crystal & system & theory & remark & result \\
\hline
amorphous InGaZnO_x (In/Ga/Zn molar ratio 2/3/1) & O atom (neighbours Ga at 1.82 Å (which has 4 O), In at 2.10 Å (6 O), In at 2.17 Å (3 O); 2.78 Å from the defect) at an O vacancy holding one H (charge 0; as H on metal; the missing O was bonded to 2 Ga and 1 Zn; nearest metals Zn at 2.1 Å, In at 2.1 Å, In at 2.5 Å, Ga at 3.2 Å and Ga at 3.6 Å) & LAK on r2SCAN geometries & not checked against measurements; a learned potential made the glass; this form is never the stable one in HSE06 & ¹⁷O isotropic hyperfine coupling constant -66.8 MHz; principal ¹⁷O HFCC (smallest in magnitude) -57.0 MHz; intermediate-magnitude principal value of the ¹⁷O hyperfine tensor -57.2 MHz; principal ¹⁷O hyperfine coupling constant of largest magnitude -86.2 MHz \\
gas-phase dissociative attachment (e + TaF$_5$(PH$_3$) → PH$_3$ + TaF$_5$⁻) & - & r2SCAN-D4//ωB97X-D3(BJ) & not checked against measurements & thermochemical threshold E$_{th}$(0 K) -0.48 eV \\
bond-breaking step BH$_3$* → BH$_2$* + H* on chlorine-precovered molybdenum (110), 8.9 Cl nm⁻² & surface cell area 1.12 nm² & RPBE//rev-vdW-DF2 & any barrier to entering the layer is left out & apparent activation energy relative to the gas-phase reactant 0.00 eV \\
CH$_3$Cl_ad → CH$_3$_ad + Cl_ad on δ-Ni$_2$Si (100) (Ni-terminated, axes b < a < c) & - & rev-vdW-DF2 & not checked against measurements & energy of reaction with all species adsorbed separately -1.08 eV \\
parallel bilayer of WSi2N4 on MoSi2N4 in AbBcBbA AbBcBbA stacking & anion positions in capital letters, lowest plane first, strained to remove the lattice mismatch & LDA & not checked against measurements & energy relative to AbBcBbA BcCaCcB stacking 41.49 meV per unit cell; perpendicular distance between facing atomic planes of neighbouring layers 3.622 Å; ΔV (top vacuum − bottom vacuum) 1.2 mV \\
V_O–N complex near the a-SiO$_2$/a-InGaZnO$_4$ interface & 3.3 Å into the a-InGaZnO$_4$ from interface 1 & TASK & one site in one model; a metastable level in HSE06; includes a wider rearrangement of the stack; its depth differs with its charge; the same calculation in HSE06 missed its lab check & trap energy E$_T$ − E$_V$ for the +1/0 transition, with respect to the a-InGaZnO$_4$ valence band 1.26 eV \\
extra H atom at the dangling bond of a Si atom bound to three C atoms in the vicinity of the SiO$_2$/4H-SiC(1$\bar{1}$00) interface & 0.4 Å deep in the 4H-SiC, measured from interface 2 & HSE06 & one site in one model & net spin magnetic moment in charge state 0 0.00 μB \\
amorphous ZrSiO$_4$ network & reaction Si-O + H2O → Si-OH + H-O of one molecule with one Si-O bond, for cleavage of one typical 1.58 Å bond between the Si under attack (bound to 4 O) and the departing O (bound to 1 Si and 1 Zr, bond angle 140°) & rev-vdW-DF2 on r2SCAN+rVV10 geometries & not checked against measurements; a learned potential made the glass; other bonds change too; the search is unsure in glasses with a metal & reactant complex energy with respect to the isolated molecule and the empty glass -0.84 eV \\
gas-phase dissociative electron attachment e⁻ + SiH3(NHtBu) → SiH3⁻ + NHtBu & - & CCSD(T)//ωB97X-D3(BJ) & not checked against measurements & thermochemical threshold E$_{th}$(0 K) 2.74 eV \\
free-standing ZrO$_2$ slab (parent phase: polar orthorhombic Pca21, orientation: (100), cation layers: 6) & P ∥ c, 2 HCl(ads) per face, 26 Å² cell & r2SCAN+rVV10 & not checked against measurements & avg. cation Bader charge, cation layer no. 1 from surface, avg. of both faces 2.64 e; avg. cation Bader charge, cation layer no. 2 from surface, avg. of both faces 2.68 e; avg. cation Bader charge, cation layer no. 3 from surface, avg. of both faces 2.68 e \\
SiO$_2$/Si(111) stack & Si atom (bonded to 3 O at 1.63 to 1.64 Å and 1 Si at 2.38 Å; 1.4 Å from the defect's centre; 2.4 Å into the amorphous SiO2 from the interface) at an O vacancy (charge 0; 2.2 Å into the amorphous SiO2 from the interface) in a stack & PBEsol ΔSCF on HSE06 geometries & atoms' shifts narrowly missed their lab check; one small model of the interface; the frozen core made Si's shifts 12% too large in test molecules; includes this model's interface dipole & Si 2p binding energy shift with respect to the average in the interior of defect-free silicon 2.61 eV; initial-state component of the Si 2p binding-energy shift, referenced to the average peak position inside the pristine silicon 1.03 eV; final-state relaxation part of the Si 2p chemical shift vs. the average line inside defect-free silicon 1.58 eV \\
α-gallium mononitride & Ga vacancy paired with substitutional As on the N site, spin-polarized, total moment 0 μB at charge state -1 and 1 μB at charge state -2 & HSE06 & the same atoms are lower as another defect; one charge is never the lowest (negative U); such energies were too low in their lab check & classical (Franck-Condon) emission energy for radiative electron capture at charge -1 0.06 eV; vertical defect-to-conduction-band transition energy, initial charge -2 1.29 eV; E$_{em}$^vert (h⁺ capture, initial q = -2) 1.93 eV; vertical optical transition energy for hole ionization at q = -1 3.15 eV \\